Relaxed structures from a DFT study of these cases:
- cleavage on the (101) plane of SiO2 (P41212); α-cristobalite structure
- the (101) surface of SiO2 (P41212); α-cristobalite structure, cut between atomic planes 0.43 Å apart, with O outermost on both sides

They can include metastable forms, forms that only their symmetry keeps from distorting, and reference structures, such as a clean host or a free molecule. Many lattices were held, and may come from another functional. Learned potentials proposed many of the starting structures, and made any amorphous part.

A slab (32 O and 16 Si atoms), relaxed in r2SCAN with the first 12 atoms held:
48
Lattice="4.9702 0 0 0 8.5025 0 0 0 28.2" pbc="T T F"
O 4.416 5.479 12.265
O 0.554 1.299 12.364
Si 0.977 4.983 12.37
Si 3.993 1.042 12.801
O 3.667 7.964 12.764
O 1.304 4.518 13.881
O 3.789 1.56 14.315
Si 1.508 5.036 15.395
O 1.181 6.616 15.433
Si 3.462 1.095 15.826
O 3.039 4.778 15.832
O 1.931 0.599 15.932
O 3.827 5.305 7.33
O 1.048 0.803 7.477
O 1.979 3.319 7.845
O 3.003 7.556 7.988
Si 1.495 7.905 8.052
O 4.425 2.728 8.198
Si 3.416 4.001 8.186
Si 0.951 2.206 8.363
O 0.523 6.791 8.507
Si 3.888 6.324 8.798
O 3.447 4.865 9.576
O 1.305 1.635 9.839
O 3.779 7.181 10.264
Si 1.512 2.141 11.386
O 1.165 3.705 11.398
O 3.045 1.873 11.786
Si 3.467 6.691 11.769
O 1.93 6.198 11.91
O 4.415 8.382 16.286
O 0.56 4.205 16.41
Si 0.982 7.89 16.427
O 3.65 2.372 16.798
Si 3.997 3.937 16.81
O 1.294 7.399 17.933
O 3.79 4.442 18.357
O 0.962 1.213 18.62
Si 1.403 8.256 19.398
O 3.009 7.789 19.689
Si 3.436 3.872 19.833
Si 0.931 2.077 20.01
O 1.94 3.349 19.998
Si 3.98 6.675 20.144
O 0.517 7.025 20.208
O 4.464 2.759 20.352
O 3.533 5.274 20.72
O 1.342 0.773 20.866

A slab (32 O and 16 Si atoms), relaxed in r2SCAN with the first 13 atoms held:
48
Lattice="4.9702 0 0 0 8.5025 0 0 0 29.6" pbc="T T F"
O 3.789 7.157 12.805
Si 1.508 2.131 13.884
O 1.181 3.711 13.922
O 3.039 1.873 14.322
Si 3.462 6.692 14.315
O 1.931 6.196 14.421
O 4.416 5.479 14.786
O 0.554 1.299 14.886
Si 0.977 4.983 14.892
Si 3.993 1.042 15.323
O 3.667 7.964 15.286
O 1.304 4.518 16.403
O 3.789 1.56 16.837
O 3.712 3.344 6.776
Si 3.244 2.009 7.283
O 1.739 1.45 7.382
O 4.191 0.817 7.838
Si 0.744 0.535 8.246
O 1.15 7.495 8.458
O 3.744 5.344 9.791
O 1.02 0.81 9.915
Si 1.48 7.53 10.079
O 2.051 3.241 10.285
O 2.981 7.567 10.53
O 4.48 2.762 10.588
Si 3.444 4.029 10.643
Si 0.976 2.221 10.884
O 0.521 6.742 11.028
Si 3.886 6.356 11.328
O 3.494 4.835 12.055
O 1.285 1.657 12.337
O 1.219 6.743 17.791
Si 1.519 5.157 17.863
O 3.049 4.884 18.309
Si 3.535 1.152 18.38
O 2.011 0.663 18.547
O 0.566 4.412 18.944
Si 1.06 7.918 18.909
O 4.505 8.461 18.879
O 3.75 2.481 19.278
Si 4.009 4.056 19.296
O 1.429 7.212 20.303
O 3.695 4.604 20.821
Si 4.014 5.755 21.841
Si 1.416 7.362 21.96
O 0.509 5.947 22.319
O 2.909 6.699 22.369
O 0.966 0.173 22.57

A slab (32 O and 16 Si atoms), relaxed in r2SCAN with the first 12 atoms held:
48
Lattice="4.9702 0 0 0 8.5025 0 0 0 30" pbc="T T F"
O 3.789 7.157 13.198
Si 1.508 2.131 14.277
O 1.181 3.711 14.315
O 3.039 1.873 14.715
Si 3.462 6.692 14.708
O 1.931 6.196 14.814
O 4.416 5.479 15.18
O 0.554 1.299 15.279
Si 0.977 4.983 15.286
Si 3.993 1.042 15.716
O 3.667 7.964 15.679
O 1.304 4.518 16.796
O 3.704 6.672 7.49
Si 4.588 6.112 8.573
O 1.002 6.788 9.093
O 4.35 4.672 9.289
O 1.757 0.607 10.337
Si 1.713 7.495 10.364
Si 4.008 3.805 10.623
O 3.269 6.983 10.588
O 0.027 2.55 10.72
O 2.528 3.157 10.707
Si 1.478 1.995 11.133
O 0.801 6.991 11.612
Si 4.25 6.487 11.819
O 4.172 4.867 11.861
O 1.433 1.671 12.723
O 3.817 1.478 17.254
Si 1.784 5.051 18.241
O 3.321 4.586 18.411
O 1.662 6.66 18.389
Si 3.747 1.056 18.821
O 2.24 0.59 19.146
O 4.723 8.312 19.177
O 0.838 4.397 19.374
Si 1.274 7.854 19.413
O 4.206 2.372 19.612
Si 4.261 3.966 19.572
O 3.741 4.649 20.935
O 1.399 7.221 20.94
O 2.775 1.464 21.867
Si 1.226 6.505 22.315
Si 3.755 4.78 22.535
Si 3.959 1.715 22.816
O 2.385 5.622 22.918
O 4.837 5.977 22.876
O 4.057 3.384 23.241
O 0.081 0.771 23.375

A slab (32 O and 16 Si atoms), relaxed in r2SCAN with the first 13 atoms held:
48
Lattice="4.9702 0 0 0 8.5025 0 0 0 29.6" pbc="T T F"
O 3.789 7.157 12.805
Si 1.508 2.131 13.884
O 1.181 3.711 13.922
O 3.039 1.873 14.322
Si 3.462 6.692 14.315
O 1.931 6.196 14.421
O 4.416 5.479 14.786
O 0.554 1.299 14.886
Si 0.977 4.983 14.892
Si 3.993 1.042 15.323
O 3.667 7.964 15.286
O 1.304 4.518 16.403
O 3.789 1.56 16.837
O 4.836 1.868 6.746
O 2.287 1.983 7.627
Si 0.913 1.143 7.829
Si 3.815 2.31 7.992
O 1.317 8.086 8.176
O 3.893 3.758 8.768
O 4.726 1.388 9.015
Si 1.541 7.97 9.815
O 2.16 0.931 10.123
Si 4.415 3.795 10.336
O 2.645 6.915 10.318
O 0.997 3.344 10.411
O 0.191 7.695 10.637
Si 1.964 2.227 11.042
O 4.41 5.239 11.03
O 3.426 2.878 11.246
Si 3.985 6.771 11.221
O 1.314 1.632 12.387
Si 1.86 4.907 17.86
O 1.607 6.5 18.029
O 3.421 4.599 18.17
Si 3.648 1.047 18.378
O 4.671 8.308 18.493
O 2.209 0.433 18.827
O 0.982 3.98 18.836
Si 1.129 7.745 18.927
O 3.983 2.304 19.343
Si 4.398 3.864 19.261
O 0.848 7.094 20.434
O 4.37 4.681 20.661
Si 4.731 6.087 21.368
O 3.324 6.781 21.629
Si 1.871 7.366 22.098
O 1.72 0.305 22.52
O 0.857 6.113 22.556

A slab (32 O and 16 Si atoms), relaxed in r2SCAN with the first 12 atoms held:
48
Lattice="4.9702 0 0 0 8.5025 0 0 0 28.2" pbc="T T F"
O 4.416 5.479 12.265
O 0.554 1.299 12.364
Si 0.977 4.983 12.37
Si 3.993 1.042 12.801
O 3.667 7.964 12.764
O 1.304 4.518 13.881
O 3.789 1.56 14.315
Si 1.508 5.036 15.395
O 1.181 6.616 15.433
Si 3.462 1.095 15.826
O 3.039 4.778 15.832
O 1.931 0.599 15.932
O 0.118 4.282 6.707
O 0.638 1.793 7.528
Si 4.632 3.066 7.753
O 3.126 2.496 7.858
O 4.338 6.568 7.863
Si 0.379 5.317 7.988
O 2.499 8.434 8.141
Si 1.987 1.446 8.356
O 1.846 5.888 8.365
Si 3.006 6.996 8.671
O 4.898 4.104 9.031
O 1.505 1.598 9.887
O 3.502 7.083 10.221
Si 1.545 2.142 11.397
O 1.224 3.711 11.43
O 3.072 1.925 11.846
Si 3.425 6.682 11.797
O 1.894 6.231 11.977
O 4.379 8.35 16.22
O 0.587 4.154 16.351
Si 0.94 7.899 16.399
O 3.709 2.366 16.766
Si 4.03 3.936 16.8
O 1.013 7.497 17.974
O 3.986 4.481 18.309
O 2.409 1.974 19.163
Si 0.516 7.585 19.524
O 4.327 0.191 19.831
Si 4.467 4.633 19.84
O 0.008 6.147 20.054
Si 2.859 0.761 20.207
O 0.635 3.582 20.336
O 1.849 8.011 20.331
Si 2.141 3.011 20.441
O 3.118 4.284 20.668
O 2.595 1.795 21.488
